DFT results

monoclinic gold bismuth fluoride (Au₅BiF₈) [C2/m, #12] was studied in r²SCAN (remark: without LO-TO splitting), where its ω_max(Γ) equals 551 1/cm.
Within HSE12s, LaAuZn2Ge [Fmm2] is found to have a volume per atom of 20.6 Å³ per atom.